{"compound": "one Ne atom on free-standing pristine monolayer 1T-PtSe2", "system": "translocation transition state", "method": "r²SCAN+rVV10", "remark": "bonds of the sheet break open; within the noise", "imaginary frequency along the reaction coordinate with the sheet fixed [cm-1]": 59}
{"compound": "Ne/SiO2 (one atom on a pristine free-standing hexagonal bilayer)", "system": "translocation transition state", "method": "r²SCAN+rVV10", "remark": "within the noise", "imaginary frequency along the reaction coordinate with the sheet fixed [cm-1]": 71}